DFT results

Compound, Symmetry, Theory, Remark, Highest-frequency Γ mode without LO–TO splitting [cm-1]
MgZn3TeSe3, Cm, PET-OMAD-S (machine-learned potential), without LO-TO splitting, 306